First-principles data

When a gain peak (mostly the antisymmetric deformation of CH3 bonded to N; the higher in wavenumber of 2 such) in the infrared difference spectrum (after less before, reacting groups only, field normal to the surface, 20 cm-1 line width) of the step Hf(NMe2)4 → Hf(NMe2)3* + NMe2* on bare GaN(10-10) (cell area 1.0 nm²) is calculated with r2SCAN+rVV10 (remark: not checked against measurements; the product may have lower forms), the per-cell gain in infrared absorption intensity, given as that of one equally tall line is 11 km/mol. When an added O atom (bonded to 1 H at 0.96 Å and 1 Si at 1.63 Å with an angle of 115°; 4.0 Å into the amorphous Si4O5N2 from the interface) at a Si dangling bond (backed by two N and one O) with added OH (charge 0; 4.2 Å into the amorphous Si4O5N2 from the interface) in a stack of Si4O5N2/Si(001) stack is calculated with HSE06 ΔSCF (remark: atoms' shifts narrowly missed their lab check; one small model of the interface), the O 1s core-electron binding energy shift (ΔCEBE), zeroed at the interior average of the amorphous Si4O5N2 film without the defect is -0.04 eV. We ran r2SCAN-D4//ωB97X-D3(BJ) on the oxidative addition of CH4 to Rh(hfac)(CO)2 in the gas phase, giving RhH(hfac)(CH3)(CO)2 (hfac: hexafluoroacetylacetonate) (remark: the same calculation in ωB97M-V missed its lab check on activation energies) and found that its 298 K activation enthalpy for the singlet channel measured from the separated-reactant asymptote is 145.8 kJ mol⁻¹. We ran r2SCAN meta-GGA on Li on Al's site in Mo3Al (Pm-3n) and found that its net Bader charge of lithium is 0.81 e, its magnetic moment on the Li atom is 0 μB, its relaxation volume ΔV_rel is -2.2 Å^3 and its d_min(Li-Mo) is 2.75 Å.